W(110) with 0.9 Cl/nm² on the terrace, etch step *WCl3 + *Cl → WCl4(g) (the W is an adatom, and takes Cl from the terrace), 1.13 nm² surface cell by RPBE//r²SCAN+rVV10 (remark: not checked against measurements; a structure isn't fully relaxed; the open-shell product is less sure) -> product desorption energy from the most stable adsorption geometry found 3.29 eV
MgO (magnesium oxide), O vacancy neighboring Cl incorporated on the O sublattice (VO–ClO), ground-state configuration along the migration path by HSE06 (remark: a rival form or path lies close; not checked against measurements) -> relaxation volume for q = +3, EF at the VBM 23.1 Å³, V_rel (q = +3, EF = CBM) 54.1 Å³
low-density amorphous InGaZnO₄ (4.75 g/cm³), Zn atom (bonded to 4 O; 3.36 Å from the defect) at interstitial H (charge -1; as a hydroxyl; nearest metals Ga at 2.4 Å, Zn at 2.6 Å, In at 2.6 Å, Ga at 3.0 Å and Ga at 3.1 Å) by LAK on r²SCAN geometries (remark: such values missed their lab check; a learned potential made the glass; metals trap two of the electrons, and in HSE06 such forms are almost never as stable as charge +1; includes a lasting rearrangement of the glass) -> zinc-67 quadrupolar coupling C_Q 6.9 MHz
CH₃-functionalized α-cristobalite SiO₂(101) with 4.9 Si–CH₃ sites/nm², C atom (in C5H8O2; bonded to 2 C and O) of reacted acetylacetone (enol) (turned into C6H11O2 (with CH3 from the slab, on Si)), adsorbed at a surface density of 0.61 × 10¹⁴ per cm² by PBEsol ΔSCF on r²SCAN+rVV10 geometries (remark: its lab check passed, but had no case like this; other products may be lower) -> C 1s XPS binding energy referred to the vacuum level of the surface before adsorption and calibrated to a single measured peak 291.06 eV
amorphous In-Zn oxide (In:Zn = 1:3), O atom (bonded to 2 In and 2 Zn at 1.93 to 2.25 Å), defect-free, quenched sample 1 by r²SCAN with semicore states (remark: such values missed their lab check; a learned potential made the glass; the sign means little, as η is near 1) -> ¹⁷O quadrupole coupling constant (C_Q) -2.05 MHz
PbS (Fm-3m), (110) surface, 16.9 Å slab, relaxed in the 1×1 cell, cut between atomic planes 2.11 Å apart, with Pb and S outermost on both sides, for the S atom 1.80 Å below the outermost atom by r2SCAN (remark: may depend on the slab's thickness) -> out-of-plane displacement Δz from the bulk site (positive outward) 0.24 Å, displacement parallel to the surface from the ideal bulk site 0.29 Å, Bader effective charge Q -1.02 e, d_min(S-Pb) 2.783 Å
reaction Al(C2H5)2(EtCp)* → Al(C2H5)(EtCp)* + C2H5* on Al/Ir-terminated IrAl(110) by r²SCAN+rVV10//rev-vdW-DF2 (remark: this method puts whole depositions too far uphill) -> reaction energy E_rxn, non-interacting separate adsorbates -0.18 eV
C₂H₄⁺ + Co(C₂H₄) + 2e⁻ fragmentation channel of gas-phase Co(C₂H₄)₂ under electron impact by PBE0-D3(BJ)//ωB97X-D3(BJ) (remark: not checked against measurements; a ground state's spin is unsure) -> minimum energy thermochemically required for the reaction at 0 K 11.98 eV
dissociation step *CH₂CO → *CH₂ + *CO on the (211) facet of Ir by harmonic transition-state theory on r²SCAN+rVV10//rev-vdW-DF2 (remark: the same calculation in rev-vdW-DF2 missed its lab check on barriers; the saddle is mainly another motion than the bond's breaking) -> base-10 logarithm of the forward reaction rate constant in s⁻¹ at 200 °C 12.6, base-10 logarithm of the forward reaction rate constant in s⁻¹ at 300 °C 12.6, base-10 logarithm of the forward reaction rate constant in s⁻¹ at 400 °C 12.6, log10 of the site-normalized backward rate constant in s⁻¹ at unit coverages, 300 °C -0.7, log10 of the reaction probability per incident gas molecule at 300 °C 0.0
clean (0001) facet of Ru, reaction [C6H15O3Si]* + RuCp2 → C5H5* + [C6H15O3Si]Ru(C5H5)* (RuCp2 = bis(cyclopentadienyl)ruthenium) at a full inhibitor layer of trimethoxy(propyl)silane (bound by Si(nPr)(OMe)3 → SiC6H15O3* + ½ H2; 1.9 per nm²), 1.57 nm² supercell by rev-vdW-DF2//r²SCAN+rVV10 (remark: not checked against measurements; a structure isn't fully relaxed; from a constrained structure, not a true saddle) -> TS energy relative to separated reactants 4.01 eV, energy barrier with respect to the adsorbed state 4.63 eV
gaseous Sn(OAc)2, name: bis(acetato)tin by binary-encounter-Bethe (BEB) theory on Hartree-Fock orbitals with an ωB97M-V threshold (remark: not checked against measurements) -> total ionization cross section at an incident electron energy of 10 eV 0.132 Å², total ionization cross section at an incident electron energy of 12 eV 0.489 Å², total ionization cross section at an incident electron energy of 15 eV 1.47 Å², total ionization cross section at an incident electron energy of 20 eV 4.49 Å², total ionization cross section at an incident electron energy of 30 eV 9.89 Å², total ionization cross section at an incident electron energy of 50 eV 14.9 Å²
gas-phase dissociation Mo(EtCp)H2⁺ (rearranged) → MoH2 + EtCp⁺ by ωB97M-V//ωB97X-D3(BJ) (remark: not checked against measurements; a ground state's spin is unsure) -> ΔE_diss(0 K) 5.04 eV
tetragonal PbTiO₃(001) thin film (space group P4mm) with platinum (001) top and bottom electrodes shorted together, 21 cation planes thick, ending in PbO, fcc Pt strained to fit the film, abrupt single-domain model by r²SCAN+rVV10 (remark: not checked against measurements) -> out-of-plane electric field in the film (negative when opposite to the polarization) -0.8 MV/cm
interstitial F in amorphous In-Ga oxide (In:Ga = 3:1), at a site where it rests at charge -1 as a fluoride ion, with F bonded to Ga at 1.86 Å, In at 2.55 Å, Fermi level at the conduction band minimum, against ½F2 by HSE06 (relaxed in HSE06) (remark: a learned potential made the glass; not checked against measurements; one site in one model) -> E_form, charge state -1 -2.80 eV
reaction Ni(tmeda)Cl2(g) + 2 SiH3N(CH3)2(g) → NiSi(s) + tmeda(g) + 2 CH3NCH2(g) + SiCl2(g) + 4 H2(g), tmeda: tetramethylethylenediamine by RPBE//rev-vdW-DF2 (remark: this method missed its lab check, putting depositions too far uphill) -> reaction energy (electronic) 1.68 eV, reaction free energy ΔG(T = 200 °C, pi = 1 bar for each gas) -2.21 eV, reaction free energy ΔG(T = 300 °C, pi = 1 bar for each gas) -2.88 eV, reaction free energy ΔG(T = 400 °C, pi = 1 bar for each gas) -3.57 eV
wurtzite AlN with Ga on 12.5% of the cation sites and Y on 12.5% of the cation sites, stress-free, one quasi-random Al36Ga6Y6N48 cell by r²SCAN+rVV10 -> mean net Bader charge of Al 2.49 e, mean net Bader charge of Y 1.96 e, mean net Bader charge of Ga 1.63 e, mean net Bader charge of N -2.32 e